DFT results

| Compound | System | Theory | Remark | Longitudinal surface stress along the 5.24 Å edge of the surface cell (negative if compressive) [N/m] | Tension-positive surface stress at right angles to the cell's 5.24 Å side [N/m] | Magnitude of the shear component of the surface stress along the 5.24 Å axis [N/m] |
|---|---|---|---|---|---|---|
| isolated slab with 6 metal-atom layers built from bulk antipolar Pbca Hf₀.₅Zr₀.₅O₂ in the (001) orientation | alternating Hf/Zr planes, NH replacing O at a coverage of 2 per 53 Å² per side, indexed to a 10.0 × 5.2 × 5.1 Å cell | r2SCAN+rVV10 | not checked against measurements | -0.50 | -0.28 | 0.01 |